First-principles data

| Crystal | Symmetry | Theory | Other spins edge below the valence band top [eV] | Other spins edge above the conduction band bottom [eV] |
|---|---|---|---|---|
| NpY$_{3}$Na$_{3}$Te$_{8}$ | R$\bar{3}$m, No. 166 | r2SCAN+rVV10 | 0.18 | 0.91 |
| PaCr$_{2}$BaO$_{8}$ | P$\bar{1}$, No. 2 | r2SCAN+U | 2.10 | 0.74 |
| CuB2S4O16 | P-1, triclinic | r²SCAN | 0.43 | 4.66 |
| AuMnCs$_{2}$Br$_{6}$ | I4/mmm, No. 139 | r2SCAN+U+rVV10 | 0.02 | 1.49 |
| Rb4Cu3HgF12 | Im-3m | r2SCAN+U | 0.19 | 0.32 |
| MnLi$_{2}$Br$_{6}$ | P$\bar{3}$1m, No. 162 | r2SCAN+U+rVV10 | 0.10 | 2.25 |
| effenbergerite (Han blue) | - | r2SCAN+U | 0.57 | 1.69 |
| C$_{8}$H$_{24}$N$_{6}$NiO$_{4}$ | P$\bar{1}$, No. 2 | r2SCAN+rVV10 | 1.26 | 0.08 |